First-principles data

r²SCAN+rVV10 gives the reaction Ru(tmm)(CO)3 → C7H5O3Ru* + H* (by C-H scission, and then H2O leaves to the gas; Ru(tmm)(CO)3 = tricarbonyl(trimethylenemethane)ruthenium) at a full inhibitor layer of (dimethylamino)trimethylsilane (bound by SiMe3(NMe2) + H* → SiC3H9* + C2H7N; 2.8 per nm²) on model of the native oxide film on cobalt, wurtzite CoO(0001) with bridging OH at a surface density of 5.7 nm⁻² (1.40 nm² cell) (remark: not checked against measurements) an energy change of reaction from isolated reactants to adsorbed products of 2.31 eV and a net reaction energy with reactants and products at infinite separation of 3.47 eV.

r²SCAN+rVV10 gives the reaction C3H4F3S* + H* → CF3C2H4SH at a full inhibitor layer of CF3C2H4SH (bound by CF3C2H4SH + OH* → C3H4SF3* + H2O; 3.3 per nm²) on a-HfO2 slab with 6.7 surface OH per nm² (1.19 nm² cell) (remark: this method missed its lab check on layers' densities and losses; one patch of a glass that a learned potential made) a ΔE_rxn (adsorbed products) of 1.02 eV, a ΔE_rxn (separated products) of 2.40 eV and a desorption energy E_des of the gas-phase product of 1.38 eV.

r²SCAN+rVV10 gives the reaction Co(CO)3(NO) → Co(CO)3* + NO* at a full inhibitor layer of (dimethylamino)trimethylsilane (bound by SiMe3(NMe2) → SiC5H14N* + ½ H2; 1.9 per nm²) on clean ruthenium (0001) surface (1.57 nm² cell) (remark: not checked against measurements; the inhibitors move aside, over an unknown barrier) an energy change of reaction from isolated reactants to adsorbed products of -3.66 eV.

r²SCAN+rVV10 predicts that the reaction O-H* + HfCp(NMe2)3 → O-Hf(C5H5)(NMe2)2* + HNMe2 (HfCp(NMe2)3 = (cyclopentadienyl)tris(dimethylamido)hafnium) at a full inhibitor layer of octylphosphonic acid (bound by OctPO3H2 + OH* → PC8H18O3* + H2O; 4.1 per nm²), less one molecule per cell, on a-SiO2 slab with 4.1 surface OH per nm² (1.45 nm² cell) (remark: not checked against measurements; one patch of a glass that a learned potential made; the reference layer relaxed to a lower form; the slab has a lower form) has an energy change of reaction from isolated reactants to adsorbed products of 0.28 eV and a net reaction energy with reactants and products at infinite separation of -0.29 eV.

rev-vdW-DF2//r²SCAN+rVV10 gives the reaction Si-H* + Si3H8 → Si-SiH(SiH3)2* + H2 on (2×1)-reconstructed Si0.5Ge0.5(100) with each dimer atom capped by one H (1.22 nm² cell) (remark: not checked against measurements; one random arrangement of the alloy) an energy change of reaction from isolated reactants to adsorbed products of -0.59 eV, a net reaction energy with reactants and products at infinite separation of -0.53 eV and a desorption energy E_des of the gas-phase product of 0.06 eV.

r²SCAN+rVV10 predicts that the reaction Ru(cymene)(chd) → Ru(cymene)* + chd (with further changes of bonds; Ru(cymene)(chd) = (1,3-cyclohexadiene)(p-cymene)ruthenium) on O-covered TiN(111) (1 ML O in the sites the next N layer would occupy), 1/3 of the O carrying H (0.93 nm² cell) (remark: not checked against measurements) has a ΔE, separated reactants → separated products, annealed surface of 0.55 eV.

RPBE//r²SCAN+rVV10 predicts that the reaction Hf(MeCp)2Me(OMe) → Hf(MeCp)2Me* + OMe* (Hf(MeCp)2Me(OMe) = methoxo(methyl)bis(methylcyclopentadienyl)hafnium) on clean NiAl(110) surface (0.92 nm² cell) (remark: not checked against measurements) has a ΔE, separated reactants → adsorbed products, annealed surface of 1.70 eV.

HSE06-D3(BJ)//r²SCAN+rVV10 gives the reaction N-H* + MoCp2H2 → N-MoH(C5H5)2* + H2 (MoCp2H2 = bis(cyclopentadienyl)dihydridomolybdenum) at a full inhibitor layer of acetic acid (bound by AcOH + NH2* → C2H3O2* + NH3; 4.3 per nm²), less one molecule per cell, on a-Si3N4 with an areal density of 4.3 per nm² for NH2 and 4.3 per nm² for NH (1.16 nm² cell) (remark: not checked against measurements; its edge-sharing tetrahedra may be unusually reactive; one patch of a glass that a learned potential made; the slab has a lower form) an energy change of reaction from isolated reactants to adsorbed products of 0.89 eV and a net reaction energy with reactants and products at infinite separation of 0.99 eV.

optB88-vdW//r²SCAN+rVV10 gives the reaction [C4H9S]* + MoCl5 → Cl* + [C4H9S]MoCl4 at a full inhibitor layer of butanethiol (bound by BuSH → C4H9S* + ½ H2; 5.9 per nm²), less one molecule per cell, on bare Cu(100) (1.01 nm² cell) (remark: not checked against measurements; the reference layer relaxed to a lower form) a net reaction energy with reactants and products at infinite separation of -0.31 eV.

optB88-vdW//r²SCAN+rVV10 predicts that the reaction C4H9S* → C4H9* + S* at a full inhibitor layer of butanethiol (bound by BuSH → C4H9S* + ½ H2; 7.0 per nm²) on bare Rh(111) (0.99 nm² cell) (remark: r2SCAN+rVV10 missed its lab check on layers' densities and losses; its electronic state is in doubt; r2SCAN+rVV10's magnetism here may be an artefact; the products may lie far above their lowest places) has a ΔE_rxn (adsorbed products) of 1.30 eV.

optB88-vdW//r²SCAN+rVV10 predicts that the reaction C9H13O3Si* + H2 → SiPh(OMe)3 + H* at a full inhibitor layer of trimethoxy(phenyl)silane (bound by SiPh(OMe)3 → SiC9H13O3* + ½ H2; 1.3 per nm²) on clean molybdenum (110) surface (1.54 nm² cell) (remark: r2SCAN+rVV10 missed its lab check on layers' densities and losses) has an energy change of reaction from isolated reactants to adsorbed products of -0.92 eV, a net reaction energy with reactants and products at infinite separation of 2.68 eV and a desorption energy E_des of the gas-phase product of 3.60 eV.

ωB97M-V//r²SCAN+rVV10 predicts that the reaction Ru(CO)3(tmm·H)* + H2 → RuH(CO)3* + tmm·H2 on amorphous WO3 with 4.1 OH per nm² (a model of tungsten's native oxide), carrying the product of O-H* + Ru(tmm)(CO)3 → O-Ru(CO)3(tmm·H)* (1.46 nm² cell) (remark: not checked against measurements; one patch of a glass that a learned potential made) has an energy change of reaction from isolated reactants to adsorbed products of -0.77 eV, a net reaction energy with reactants and products at infinite separation of -0.20 eV and a desorption energy E_des of the gas-phase product of 0.57 eV.

optB88-vdW//r²SCAN+rVV10 gives the reaction C8H20NSi* → CH2* + C7H18NSi* at a full inhibitor layer of (tert-butyl)(dimethylamino)dimethylsilane (bound by SiMe2(tBu)(NMe2) → SiC8H20N* + ½ H2; 2.0 per nm²) on clean tungsten (110) surface (1.48 nm² cell) (remark: r2SCAN+rVV10 missed its lab check on layers' densities and losses; the products may lie far above their lowest places) a ΔE_rxn (adsorbed products) of 0.27 eV.

optB88-vdW//r²SCAN+rVV10 predicts that the reaction Si-H* + Ru(tmm)(CO)3 → Si-Ru(CO)3(tmm·H)* (Ru(tmm)(CO)3 = tricarbonyl(trimethylenemethane)ruthenium) on Si(100) (2×1) reconstructed surface with every dimer atom capped by one H (1.18 nm² cell) (remark: not checked against measurements) has a ΔE, separated reactants → adsorbed products, annealed surface of -1.55 eV.

rev-vdW-DF2//r²SCAN+rVV10 predicts that the reaction Ru(EtCp)(dmpd) → Ru(EtCp)* + dmpd* (Ru(EtCp)(dmpd) = (2,4-dimethylpentadienyl)(ethylcyclopentadienyl)ruthenium) on clean platinum (111) surface (1.07 nm² cell) (remark: not checked against measurements; its electronic state is in doubt) has an energy change of reaction from isolated reactants to adsorbed products of -2.72 eV.

rev-vdW-DF2//r²SCAN+rVV10 predicts that the reaction N-H* + Hf(NMe2)4 → N-Hf(NMe2)3* + HNMe2 (Hf(NMe2)4 = tetrakis(dimethylamido)hafnium) on θ-TaN(0001) with a complete NH layer occupying the sites of the next N layer (0.89 nm² cell) (remark: not checked against measurements; a structure isn't fully relaxed; its electronic state is in doubt; the gaseous product is hardly bound there) has an energy change of reaction from isolated reactants to adsorbed products of -0.57 eV.